tetragonal CrN(110) slab (space group I4/m), 15.9 Å film | HSE (remark: doubtful: it includes the strain energy of another functional's geometry) | E_surf 1.34 J/m2
tetragonal WPtAl (space group I-4m2), neutral Al vacancy defect (VAl) (next to 4 Al, 4 Pt and 4 W), 24-atom cell, from the pure elements | MACE-MPA-0 (machine-learned potential) | formation enthalpy 2.38 eV
ZrMoTe4 (space group Cm), sheet, 1 layer | r²SCAN+rVV10 (remark: doubtful: the average over energy may be far from the value at the Fermi level itself, and can even change the other way) | D(E) averaged from about 0.2 eV below to about 0.2 eV above E_F 0.648 states/eV per atom
cubic HfWCr4 (space group F-43m), neutral W vacancy defect (VW), 24-atom cell | rSCAN | D(E) averaged from about 0.4 eV below to about 0.4 eV above E_F 0.849 states/eV per atom
Ca2CdI6 (space group C2/m), sheet, 3 layers | TASK | E_vac − E_VBM 7.13 eV
L12 TaRh3(111) slab, 4.4 Å film | optB88-vdW | work function Φ 5.24 eV
monoclinic Ta2Nb4As3P3 (space group C2) | r²SCAN+D3(BJ)-ATM | calculated E_LUMO − E_HOMO 0.000 eV
monoclinic SrH4O2I2 (space group C2/m) | HSE | a 10.83 angstrom | b 9.905 angstrom | cell length c 4.838 angstrom